First-principles data

1. gaseous Hf(SH)3⁻, singlet, rearranged, anion of: tris(sulfanyl)hafnium: ωB97X-D3(BJ) distance between the closest pair of hafnium and sulfur atoms 2.247 Å